{"formula": "Li2Si3B2O10", "sg": "I-42d", "xc": "DFT (r2SCAN)", "formation energy [eV per atom]": -2.75}
{"formula": "orthorhombic HfTe5 (hafnium pentatelluride)", "sg": "Cmcm, #63", "xc": "r2SCAN+rVV10", "formation energy [eV per atom]": -0.50}
{"formula": "NaPt2H6", "sg": "P4/mmm", "xc": "DFT (r2SCAN)", "formation energy [eV per atom]": -0.20}
{"formula": "Ca2CdBiAs", "sg": "Cmc21", "xc": "hybrid DFT (HSE06)", "formation energy [eV per atom]": -0.90}
{"formula": "orthorhombic Ga3Si5P2", "sg": "Pmm2, #25", "xc": "DFT (r2SCAN)", "formation energy [eV per atom]": -0.17}
{"formula": "cubic Sr2AuAs", "sg": "Fm-3m, #225", "xc": "hybrid DFT (HSE06)", "formation energy [eV per atom]": -1.00}
{"formula": "orthorhombic ZrTiH2", "sg": "Pmmm, #47", "xc": "DFT (r2SCAN)", "formation energy [eV per atom]": -0.42}
{"formula": "rhombohedral HfSe2 (hafnium(IV) selenide)", "sg": "R-3m, #166", "xc": "HSE06+D3", "formation energy [eV per atom]": -1.52}
{"formula": "hexagonal Ca3Tl5Sb", "sg": "P6_3/mcm, #193", "xc": "DFT (r2SCAN)", "formation energy [eV per atom]": -0.40}
{"formula": "hexagonal NaBeSb", "sg": "P6_3/mmc, #194", "xc": "DFT (r2SCAN)", "formation energy [eV per atom]": -0.30}
{"formula": "Na3Ir4Sb4", "sg": "I-43m", "xc": "DFT-PBE", "formation energy [eV per atom]": -0.24}
{"formula": "trigonal Ti36Al20N21", "sg": "P-3m1, #164", "xc": "DFT (r2SCAN)", "formation energy [eV per atom]": -1.31}